Calculated properties

1. Co1 Fe6 Mn1 in P4/mmm, P4/mmm order with 100% unlike pairs: r2SCAN+rVV10 (remark: doubtful) volume 11.8 Å³ per atom
2. ordered Zn0.5Cd0.5SiO3 in Cm: PBEsol shortest distance from Zn to its first shell of neighbours 1.934 Å, longest distance from Zn to its first shell of neighbours 1.976 Å
3. SeMoO6 in P4/mmm: PET-MAD-S 1.6 (machine-learned potential) volume 12.6 Å³ per atom
4. ordered Ga0.5Al0.5P in P3m1: LDA elastic constant C33 191.3 GPa, elastic constant C44 41.20 GPa, Poisson's ratio (Hill average) 0.259, Vickers hardness (empirical estimate) 7.735 GPa, longitudinal speed of sound in a polycrystal 6.892 km/s, transverse speed of sound in a polycrystal 3.931 km/s